Computed values

r²SCAN predicts that the (110) surface of Nb$_3$V [Fm-3m, No. 225] (d$_{slab}$ = 4.5 Å) has a work function of 4.43 eV. HISS predicts that the (10-10) surface of ZrMoN$_2$ [P31m, No. 157] (d$_{slab}$ = 6.0 Å) has a calculated band gap of 0.25 eV. HSE06+D3(BJ) gives Sb substituting for Bi (site 2 of 3) in Bi2Te [P-3m1] (1 in 24) (remark: doubtful: it includes the strain energy of another functional's geometry) a substitution energy of 0.35 eV. PBEsol+SOC predicts that N substituting for O (site 1 of 2) in Ba2SrO3 [Fddd] (1 in 12) (remark: doubtful: differences from other cells or methods may come from unequal k-meshes, smearings or other settings) has a largest spin moment on one atom of 0.531 μB. GGA-PBEsol predicts that the Zn$_\text{Ni}$ defect in Ni$_2$GaSi [P4/mmm, No. 123] (1 out of 16) has a substitution energy of 2.19 eV. HSE gives the (100) surface of TaFePt$_2$ [I4/mmm, No. 139] (d$_{slab}$ = 3.8 Å) a calculated band gap of 0.00 eV. mTASK predicts that the Zn$_\text{In}$ defect in delafossite CuInO$_2$ (1 out of 7) has a net spin moment of the cell of 1 μB and a largest spin moment on one atom of 0.145 μB. RS-DDH gives the Ta$_\text{Zr}$ defect in ZrSiO$_4$ [I4$_1$/amd, No. 141] (1 out of 8) a calculated widest gap near the Fermi level of 4.242 eV, a calculated gap between filled and empty levels of 2.982 eV, a net spin moment of the cell of 1 μB and a largest spin moment on one atom of 0.779 μB. Experiment gives undoped ZrSiO4 (body-centred tetragonal, I41/amd) a band gap of 6.5 eV (approximate).